Computed values

crystal, space group, case, functional, remark, result
Pb2HfTiS6, Pmm2, -, SevenNet-0 (machine-learned potential), doubtful: it relaxed to a cell whose proportions differ from the given one's by over 8%, mean atomic volume 24 A^3/atom
C3Nb4Ta2, "P-3m1, trigonal", -1.5% uniaxial strain along [1-100], PBE, -, strain energy per atom 3.288 meV/atom; uniaxial normal stress (compression negative) -4.561 GPa